First-principles data

According to DFT-PBEsol, CaY3In8 (R3m, No. 160) has a near-Fermi-level density of states (DOS, window half-width ≈ 0.4 eV) of 0.556 states/eV per atom.
At the rVV10 level, FePb4 (P4/mcc) (remark: doubtful) shows a near-Fermi-level density of states (DOS, window half-width ≈ 0.4 eV) of 0.718 states/eV per atom.
At the BEEF-vdW level, CrCu5 (Cm, No. 8) shows a near-Fermi-level density of states (DOS, window half-width ≈ 0.4 eV) of 0.416 states/eV per atom and a maximum local spin moment of 2.930 μB.
According to rev-vdW-DF2, Zr2TiPtSe8 (P2/m, No. 10) (under an applied pressure of 3 GPa) has a near-Fermi-level density of states (DOS, window half-width ≈ 0.4 eV) of 0.285 states/eV per atom.
According to DFT-PBEsol, FeCoNi6 (Cmcm, No. 63) (biaxially strained by +1% in the (010) plane) has a near-Fermi-level density of states (DOS, window half-width ≈ 0.4 eV) of 1.105 states/eV per atom, a spin polarization around the Fermi energy of -65.88 %, a maximum local spin moment of 2.835 μB, an energy relative to the unstrained structure of 1.639 meV atom⁻¹ and a mean in-plane stress σ∥ (positive = tensile) of 2.539 GPa.
According to DFT-r2SCAN, Ga6N2P3As (P3m1, No. 156) has a near-Fermi-level density of states (DOS, window half-width ≈ 0.4 eV) of 0.047 states/eV per atom, a modulus of rigidity (Hill average) of 56.07 GPa, a VRH Young's modulus of 141.6 GPa, a C11 of 171.2 GPa, a C12 of 67.04 GPa and a C13 of 48.10 GPa.
At the DFT-r2SCAN level, TiNb3Co7Cu (R3m, No. 160) (under uniaxial strain of -3% in the [11-20] direction) (remark: doubtful: the average over energy may be far from the value at the Fermi level itself, and can even change the other way) shows a near-Fermi-level density of states (DOS, window half-width ≈ 0.4 eV) of 1.295 states/eV per atom.
At the r2SCAN+rVV10 level, Zr2TiCo3Cu6 (Fmmm, No. 69) (biaxially strained by +1.6% in the (001) plane) shows a near-Fermi-level density of states (DOS, window half-width ≈ 0.4 eV) of 0.353 states/eV per atom, an energy relative to the unstrained structure of 4.601 meV atom⁻¹ and a mean in-plane stress σ∥ (positive = tensile) of 3.684 GPa.
At the DFT-PBEsol level, Ba3ScCa2O9 (P-3m1, No. 164) shows a near-Fermi-level density of states (DOS, window half-width ≈ 0.4 eV) of 1.258 states/eV per atom.
According to DFT-PBEsol, Nb3Ni2AgAl15 (Cm) has a near-Fermi-level density of states (DOS, window half-width ≈ 0.4 eV) of 0.455 states/eV per atom.
According to r2SCAN+rVV10+SOC, Mg3HfRh8 (P3m1, No. 156) has a near-Fermi-level density of states (DOS, window half-width ≈ 0.4 eV) of 0.671 states/eV per atom.
According to DFT-r2SCAN, Nb3GeO6 (P6322, No. 182) has a near-Fermi-level density of states (DOS, window half-width ≈ 0.4 eV) of 0.444 states/eV per atom.